DFT results

1. RuF5(ads) on NH-precovered Ru(0001) with a NH areal density of 7.9 × 10^14 cm⁻², supercell area of 1.02 nm²: rev-vdW-DF2 (remark: the layer rearranges into a higher form than its reference, and a lower one may exist) net charge of the adsorbed species by Bader analysis -1.68 e, adsorption-induced work function shift Δφ 1.60 eV, largest harmonic frequency of the adsorbed species 565 cm-1
2. CHCC(ads) on Ir(100): rev-vdW-DF2 net charge of the adsorbed species by Bader analysis -0.52 e, ΔWF on adsorption, 1.19 nm² per adsorbate -0.34 eV, largest harmonic frequency of the adsorbed species 3142 cm-1
3. SiH3N(CH3)2 adsorbed on Si-terminated IrSi(011) (axes b < a < c) precovered with 2.5 CH2CHCH2 per nm², supercell area of 1.57 nm²: rev-vdW-DF2 (remark: the layer rearranges into a higher form than its reference, and a lower one may exist; it may split as it lands) net charge of the adsorbed species by Bader analysis -0.03 e, adsorption-induced work function shift Δφ -0.60 eV, largest harmonic frequency of the adsorbed species 3074 cm-1
4. (CH3)2NNH2* on Mo(110) at an acac precoverage of 2.3 nm⁻², 1.75 nm² cell, acac: acetylacetonate: rev-vdW-DF2 (remark: the layer has a lower arrangement that the search missed) net charge of the adsorbed species by Bader analysis 0.08 e, adsorption-induced work function shift Δφ -0.41 eV, largest harmonic frequency of the adsorbed species 3282 cm-1